First-principles data

Crystal, Symmetry, Case, Method, Remark, Ballistic electrical conductance per unit transverse length [G₀/nm], Ballistic electrical conductance divided by cross-section area [×10¹⁵ S/m²], Ratio of ballistic conductance per cross-sectional area to that of the bulk, Conductivity relative to bulk at the same constant relaxation time
HfAl3, "I4/mmm, #139", "isolated 1.17 nm thick (112) slab, D0₂₂ (tI8) phase, 5-atomic-layer film, temperature 300 K, current flowing along [11-1]", RPBE on rescaled r2SCAN geometries, not checked against measurements, 6.35, 0.414, 0.873, 0.561